DFT results

r²SCAN predicts that Mn3NiAs4 in P2/m has a mean Bader atomic volume of manganese of 11.2 Å^3, a mean Bader atomic volume of nickel of 11.6 Å^3 and a mean Bader atomic volume of arsenic of 21.1 Å^3. r²SCAN gives As1 Bi1 C2 Hf4 in P6̄m2 a mean Bader atomic volume of hafnium of 13.3 Å^3, a mean Bader atomic volume of carbon of 14.9 Å^3, a mean Bader atomic volume of bismuth of 29.7 Å^3 and a mean Bader atomic volume of arsenic of 22.9 Å^3.